Calculated properties

Calculations on a Hf atom (in C6H17HfN2S; bonded to 2 N and S, and to 2 O of the surface) of the adsorbed product of the step O-Hf(NEtMe)3* + H2S → O-Hf(NEtMe)2(SH)* + HNEtMe (earlier: Hf(NEtMe)4 binds at O-H and loses NEtMe as HNEtMe) on (101)-oriented α-cristobalite SiO2 with a single-silanol surface concentration of 4.9 × 10¹⁴ cm⁻² (surface concentration Γ = 0.61 nm⁻²) with r2SCAN ΔSCF on r2SCAN+rVV10 geometries (remark: its lab check passed, but had no case like this; its calibration, in a metal, may not carry over; the product may have lower forms; less sure for a transition metal in a compound) yield a Hf 4f7/2 BE (vs. E_vac of the adsorbate-free surface, one-point calibration to experiment) of 21.04 eV.

With PBEsol ΔSCF on r2SCAN+rVV10 geometries, we obtain for a surface Hf atom (bonded to 6 O, and to Cl of the adsorbate; 1.1 Å below the adsorbate-free surface's top heavy atom; one of 2 alike) beside intact adsorbed Si2Cl6 on clean (001)-oriented monoclinic HfO2 surface (surface concentration Γ = 0.95 nm⁻²) (remark: its lab check passed, but had no case like this; the surface is metastable, as it has a lower form; its calibration, in a metal, may not carry over; at best metastable, as a reacted form is lower; less sure for a transition metal in a compound) a Hf 4f7/2 BE (vs. E_vac of the adsorbate-free surface, one-point calibration to experiment) of 21.97 eV.